1. bare TiN(100), surface Ti atom (bonded to H and 5 N; 0.1 Å above the adsorbate-free surface's top heavy atom) beside the adsorbed product of the step BH3 → BH2* + H*, coverage 0.86 per nm²: r2SCAN on r2SCAN+rVV10 geometries (remark: the product may have lower forms) Bader charge of Ti (ground state) 1.88 e, Bader charge of Ti (with the core hole, counting its charge) 1.49 e